DFT results

According to optB88-vdW, a substitutional Pb impurity at the W site in hexagonal WC (1 in every 18 substituted) (remark: doubtful: it includes the strain energy of another functional's geometry) has a substitution energy of 8.64 eV.

According to GGA-PBEsol, a neutral Sn-on-Pd antisite (site 1 of 3) in Sr2Pd4Sn3As (P-4m2) (30-atom cell) has a density of states within about 0.4 eV of the Fermi level of 0.478 states/eV per atom.

According to GGA-PBEsol, neutral H in an interstitial position in TlRbC2O6 (R-3) (30 atoms per supercell, pure elements as reference) has a formation energy of -0.06 eV.

According to GGA-PBEsol, NiPt3(100) (I4/mmm) (film thickness 3.8 Å) has a work function of 5.64 eV.

At the WC level, ordered Na0.625Li0.375 (Im-3m) shows a bulk modulus of 9 GPa.

According to r²SCAN, Ga2PtCa(001) (Cmcm) (film thickness 3.5 Å) has a density of states within about 0.2 eV of the Fermi level of 0.620 states/eV per atom.

According to GGA-PBEsol, InVSe2 (P-6m2) has a density of states within about 0.2 eV of the Fermi level of 0.516 states/eV per atom, a mean Fermi velocity of 3.533 10⁵ m/s, a shear modulus (Hill average) of 26.25 GPa, a Young's modulus (Hill average) of 68.09 GPa, an elastic constant C11 of 123.4 GPa and an elastic constant C12 of 37.95 GPa.

At the GGA-PBEsol level, Fe4Mn(010) (Fmmm) (film thickness 5.9 Å) (remark: doubtful) shows a surface energy of 3.03 J/m2.

According to rev-vdW-DF2, a (100) thin film of In5Ag4 (about 10 Å thick, with tin in place of the outermost indium) has a calculated band gap of 0.00 eV.

According to HSE, GaAu2LaSi (P4/nmm) has a calculated band gap of 0.00 eV.

At the SevenNet-l3i5 (machine-learned potential) level, ZrSc2O (P6_3/mmc) (remark: doubtful: it relaxed to a cell whose proportions differ from the given one's by over 8%) shows a shear modulus (Hill average) of 36.05 GPa, a Young's modulus (Hill average) of 96.14 GPa, an elastic constant C11 of 195.9 GPa, an elastic constant C12 of 91.42 GPa, an elastic constant C13 of 69.35 GPa and an elastic constant C33 of 92.72 GPa.

According to HISS, VCuK2Se4(100) (Fddd) (film thickness 6.9 Å) (remark: doubtful: the run may have ended in a false, metastable or unconverged electronic or spin state) has an ionization energy of 4.90 eV.

According to r²SCAN, a neutral Sn vacancy (site 2 of 3) in Sn5Ge11 (P-4m2) (32-atom cell) has a mean outward shift of the defect site's first shell of neighbours of -0.373 Å and a largest shift of a host atom of 0.381 Å.

According to DFT-LDA, a substitutional Hf impurity at the Mg site in wurtzite MgTe (1 in every 18 substituted) (remark: doubtful: the moment doesn't fit the electron count, so bands are partly filled on this k-mesh) has a net spin moment of the cell of 1.746 μB and a largest spin moment on one atom of 0.915 μB.

According to DFT-LDA, IrCa2Sr(001) (Cmcm) (film thickness 18.4 Å) has a work function of 2.90 eV.

According to GGA-PBEsol, the (010) surface of BaMg2S3 (Immm) (10.3 Å film) has a surface energy of 0.47 J/m2.